{"formula": "V2TiSi2C5", "sg": "P3m1", "case": "-0.5% biaxial strain in the (0001) plane", "xc": "PBEsol", "E(ε) − E(0) [meV/atom]": 0.738, "average in-plane normal stress (+ tensile, − compressive) [GPa]": -2.034}